First-principles data

Compound & System & Functional & Remark & ¹⁷O quadrupolar coupling constant C_Q [MHz] & η$_Q$ \\
\hline
InGaZnO$_4$ (amorphous) & O atom (bonded to 1 In, 1 Ga and 1 Zn; 2.42 Å from the defect) at interstitial H (charge +1; as a hydroxyl; nearest metals Ga at 2.4 Å, Zn at 2.5 Å, Zn at 2.7 Å, Zn at 2.8 Å and Ga at 3.0 Å) & r2SCAN meta-GGA & such values missed their lab check; a learned potential made the glass & 5.33 & 0.18 \\